Simulation summary

| crystal | case | theory | remark | C_Q (e²qQ/h) of ²H [MHz] | EFG asymmetry parameter η |
|---|---|---|---|---|---|
| amorphous In-Zn oxide (In:Zn = 1:5) | H atom (neighbours Zn at 1.72 Å (which has 3 O), Zn at 1.91 Å (4 O); nearest O at 2.48 and 2.59 Å) at interstitial H (charge -1; as H on metal; nearest metals Zn at 1.7 Å, Zn at 1.9 Å, Zn at 2.3 Å, Zn at 2.6 Å and Zn at 3.1 Å) | HSE06 on r2SCAN geometries | such values missed their lab check, which had only other elements; a learned potential made the glass; usually not the lowest form at this charge | 0.051 | 0.10 |
| underdense amorphous InGaZnO₄ of density 5.24 g/cm³ | H atom (neighbours Zn at 1.75 Å (which has 2 O), In at 1.78 Å (4 O); nearest O at 2.52 and 2.56 Å) at an O vacancy holding one H (charge -1; as H on metal; the missing O was bonded to 1 Ga and 2 Zn; nearest metals Zn at 1.3 Å, Zn at 1.6 Å, Ga at 1.7 Å, In at 3.1 Å and Zn at 3.5 Å) | r²SCAN | such values missed their lab check, which had only other elements; a learned potential made the glass; metals trap two of the electrons, and in HSE06 such forms are almost never as stable as charge +1 | 0.061 | 0.39 |
| a-In–Ga–Zn–O with cation ratio In:Ga:Zn = 2:1:1 | H atom (of a hydroxyl; nearest O at 1.043 and 1.45 Å; its O has Ga at 2.02 Å (which has 3 O), In at 2.19 Å (5 O), In at 2.29 Å (7 O)) at interstitial H (charge -1; as a hydroxyl; nearest metals Ga at 2.4 Å, In at 2.7 Å, In at 2.7 Å, In at 2.8 Å and In at 2.8 Å) | r²SCAN | such values missed their lab check, which had only other elements; a learned potential made the glass; metals trap two of the electrons, and in HSE06 such forms are almost never as stable as charge +1 | 0.114 | 0.05 |
| a-In–Ga–Zn–O with cation ratio In:Ga:Zn = 3:1:1 | H atom (of a hydroxyl; nearest O at 0.990 and 1.78 Å; its O has In at 2.14 Å (which has 4 O), In at 2.25 Å (6 O), In at 2.40 Å (6 O)) at interstitial H (charge +1; as a hydroxyl; nearest metals In at 2.6 Å, In at 2.7 Å, In at 2.8 Å, Ga at 2.8 Å and In at 3.0 Å) | HSE06 on r2SCAN geometries | such values missed their lab check, which had only other elements; a learned potential made the glass | 0.220 | 0.05 |